First-principles data

When tetragonal WHf₄ (space group I4/m) is calculated with DFT (LDA) (remark: without LO-TO splitting), the highest zone-center phonon frequency is 161 cm⁻¹.